{"compound": "a Si vacancy near the interface of SiO2 on Si(111)", "system": "4.7 Å into the Si from interface 2, at a site bonded to 4 Si", "method": "TASK", "remark": "one site in one model; one charge is only metastable; the same calculation in HSE06 missed its lab check", "transition level above valence band of Si (+1/0) [eV]": -0.33, "transition level above valence band of Si (-1/-2) [eV]": 1.26}